Computed values

When Fr2MgZnI6 (space group P-3m1, no. 164) is calculated with HSE06, the mass per unit volume is 5.030 g/cm³, the average nearest-neighbor distance is 3.141 Å, the a-axis lattice constant is 8.386 Å, the c-axis length is 7.031 Å, the mean Mg–neighbor distance (6 nearest neighbors) is 2.915 Å and the mean Zn–neighbor distance (6 nearest neighbors) is 2.872 Å.
We ran r2SCAN on LaScOs (space group P4/nmm, no. 129) and found that its N(E) within ~0.2 eV of EF is 0.659 states/eV per atom, its Drude plasma energy ħω_p averaged over directions is 3.070 eV, its c-axis unscreened plasma energy is 3.432 eV and its ρ × λ parallel to the c axis is 20.15 10⁻¹⁶ Ω m².
When ScO2 (space group P-1, no. 2) is calculated with HSE06 (remark: doubtful: the cell isn't fully relaxed), the theoretical VBM–CBM gap is 0.00 eV.
We ran r2SCAN on BeCdSeTe (space group Pmm2, no. 25) (+1% [001] uniaxial strain) and found that its a-axis lattice constant is 4.040 Å, its b-axis lattice constant is 4.125 Å, its c-axis length is 6.126 Å, its mass per unit volume is 5.334 g/cm³, its average nearest-neighbor distance is 2.449 Å and its shortest Te nearest-neighbour distance is 2.468 Å.